Calculated properties

Formula; Space group; System; Theory; Remark; Surface energy [J/m²]; lab value
calcium bismuth tantalate(100) surface; I4/mmm, tetragonal; -; r²SCAN; -; 0.98; -
27R-silicon carbide(11-23) surface; -; -; r²SCAN; may be polar; 3.31; SiC (hexagonal, P63mc): mean surface energy 3 J/m²
Li2CoGa8(113) surface; P4/mmm, tetragonal; without spin polarization; r²SCAN; -; 0.84; -
Ag2MgSiS4; I-42m; (101) surface; r2SCAN+rVV10; -; 0.61; -
Mg2CdZn2Te5(001) surface; I-4m2, tetragonal; -; r2SCAN+rVV10; -; 0.47; -
monoclinic Y2O3; C2/m; (20-1) surface; r²SCAN; -; 0.91; Y2O3 (monoclinic, C2/m): mean surface energy 2.78 J/m² (surface enthalpy)
sodium chromium pyrophosphate(11-1) surface; C2, monoclinic; -; r2SCAN+U; may be polar; 0.98; -
BaSrAuSi3(010) surface; Fmmm, orthorhombic; -; r²SCAN; -; 1.01; -
NaAg4Ga2(110) surface; I4/mmm, tetragonal; -; r²SCAN; perhaps lowered by a distortion; 0.72; -
SrZnSb2(301) surface; Pnma, orthorhombic; -; r2SCAN+rVV10; -; 0.61; -
SrZnIn2Sn; I4mm; (100) surface; r²SCAN; -; 0.55; -
La2Mn2O3Se2(105) surface; I4/mmm, tetragonal; -; r²SCAN; -; 0.75; -
Mg2Au; I4/mcm; (312) surface; r²SCAN; -; 0.91; -
HfCrB4; P6/mmm; (11-24) surface; r²SCAN; -; 2.73; -
ferroelectric perovskite cadmium titanium oxide(100) surface; Pna21, orthorhombic; -; r²SCAN; -; 1.03; -
Cu2CdO4(211) surface; I41/a, tetragonal; -; r²SCAN; may be polar; 1.36; -
Cd4Te3Se; Pmm2; (010) surface; r²SCAN; -; 0.28; -
TaBr4Cl; P-1; (1-10) surface; r²SCAN; -; 0.03; -
zincblende gallium antimonide(110) surface; -; -; r2SCAN+rVV10; -; 0.69; -
MnIrSi(101) surface; Pnma, orthorhombic; -; r²SCAN; -; 1.90; -
DyIr2Si2; P4/nmm; (100) surface; r²SCAN; -; 1.88; -
Si2BAs(001) surface; I-42d, tetragonal; -; r2SCAN+rVV10; may be polar; 1.81; -
NaSr2AlP3(111) surface; C2/m, monoclinic; -; r2SCAN+rVV10; -; 0.83; -
Mg5Ag(113) surface; Amm2, orthorhombic; -; r²SCAN; -; 0.76; -
Rh2ZrSi(112) surface; Cmcm, orthorhombic; -; r²SCAN; -; 1.97; -
Ag2In2GeS6(11-1) surface; Cc, monoclinic; -; r2SCAN+rVV10; -; 0.51; -
Zn2SnGeN4; Pmn21; (010) surface; r²SCAN; -; 1.12; -
Rb2NdP5O15(010) surface; Cc, monoclinic; -; r²SCAN; -; 0.77; -
Mg2Ti3O8(10-13) surface; P63mc, hexagonal; -; r2SCAN+U; -; 1.15; -
barium magnesium fluoride(010) surface; Cmc21, orthorhombic; -; r2SCAN+rVV10; -; 0.48; -
La3Re2O10(100) surface; C2/m, monoclinic; -; r²SCAN; -; 0.83; -
anti-CdI2-type disilver fluoride(0001) surface; -; -; r²SCAN; -; 0.76; -